Simulation summary

DFT (r2SCAN) predicts that Bi<sub>Si</sub> in beta-SiZr (Cmcm) (1-in-12 replacement) has a substitutional energy of 3.04 eV.